First-principles data

[r2SCAN+rVV10] tetragonal NbAs(101) grown on orthorhombic SrCaSn(101): shortest interfacial contact distance = 2.61 Å, interface dipole potential = 2.67 eV